Crystal & Space group & System & Functional & Remark & Result \\
\hline
In6N2P3As & P3m1 & substitutional S impurity at the N site (site 2 of 2), sublattice concentration 1/8 & DFT (PBEsol) & doubtful: the moment doesn't fit the electron count, so bands are partly filled on this k-mesh & net spin moment of the cell 0.554 μB; largest spin moment on one atom 0.031 μB \\
UAsS & P4/nmm & neutral vacant As site, calculated in a cell of 24 atoms & DFT (r2SCAN) & doubtful & net spin moment of the cell 21.7 μB \\
CsHS & I4/m & Sb substituting for S, 1 in 8 & LMBJ & - & net spin moment of the cell 1 μB; largest spin moment on one atom 0.333 μB \\
KAgSiF6 & P312 & neutral O at an interstitial site, calculated in a cell of 27 atoms & PBEsol+SOC & - & net spin moment of the cell 1.978 μB; largest spin moment on one atom 0.864 μB; largest orbital moment on one atom, in size 0.469 μB \\
MgB2F8 & C2/m & neutral F vacancy (site 1 of 3), 33-atom cell & optPBE-vdW & - & net spin moment of the cell 1.001 μB; largest spin moment on one atom 0.280 μB \\
cation-ordered rock-salt Li3NbO4 & - & substitutional P impurity at the O site (next to 3 Li and 3 Nb), sublattice concentration 1/16 & DFT (r2SCAN) & - & net spin moment of the cell 1 μB; largest spin moment on one atom 0.319 μB \\
Ba2IrZnO6 & Fm-3m & substitutional F impurity at the O site, sublattice concentration 1/18 & r²SCAN+D3(BJ)-ATM & not the ground state & net spin moment of the cell 8 μB; largest spin moment on one atom 1.237 μB \\
Ag2ZnSnS4 & I-42m & substitutional Mg impurity at the Sn site, sublattice concentration 1/4 & DD-PBE0 & doubtful & net spin moment of the cell 2 μB \\
LuPO4 & I41/a & substitutional Ba impurity at the Lu site, sublattice concentration 1/4 & DFT (r2SCAN) & - & net spin moment of the cell 1 μB; largest spin moment on one atom 0.269 μB \\
Cu3VS3Se & R3m & substitutional Cl impurity at the S site, sublattice concentration 1/12 & DFT (r2SCAN) & - & net spin moment of the cell 1 μB; largest spin moment on one atom 0.996 μB \\
RbK3Na2As2 & P3m1 & neutral Na vacancy (site 1 of 2), 32-atom cell & TASK & - & net spin moment of the cell 1.001 μB; largest spin moment on one atom 0.139 μB \\
In6P4AsSb & P3m1 & neutral vacant In site (site 1 of 6), calculated in a cell of 36 atoms & N12 & doubtful: the moment doesn't fit the electron count, so bands are partly filled on this k-mesh & net spin moment of the cell 1.453 μB; largest spin moment on one atom 0.185 μB \\
wolframite-type MgWO4 & P2/c & Re substituting for W, 1 in 4 & DFT (r2SCAN) & - & net spin moment of the cell 1 μB \\
WFePd6 & P4/mmm & substitutional Ni impurity at the Fe site, sublattice concentration 1/4 & HSEsol & - & net spin moment of the cell 14.46 μB; largest spin moment on one atom 3.697 μB \\
La2Cu9Mn3P7 & P-6 & substitutional As impurity at the P site (next to 3 Cu and 6 Mn), sublattice concentration 1/14 & hybrid DFT (HSE06) & not the ground state & net spin moment of the cell 29.53 μB; largest spin moment on one atom 4.361 μB \\
FrTl2F7 & Cmmm & neutral vacant Tl site, calculated in a cell of 30 atoms & HLE16 & - & net spin moment of the cell 2.995 μB; largest spin moment on one atom 0.632 μB \\